Simulation summary

U2SbN2 in I4/mmm, no. 139 by DFT-PBE → net spin moment 0.6 μ_B/atom